In experiments on Be2GeO4 (R-3), the density is 3.868 g/cm³. r2SCAN gives Be2GeO4 [I-42d, no. 122] a ρ of 4.21 g/cm3, an energy above the lowest-energy combination of other phases of 63 meV per atom and an atomisation energy per atom of 5.66 eV/atom.
DD-r²SCANH with spin-orbit coupling gives ZnAlON [P3m1, no. 156] a theoretical band-gap energy of 4.8 eV.